amorphous Sn0.5Si0.3Ge0.2O2 / r²SCAN with HSE06's shift (remark: a learned potential made the glass) / computed E_Tauc 3.21 eV / n at 633 nm 1.801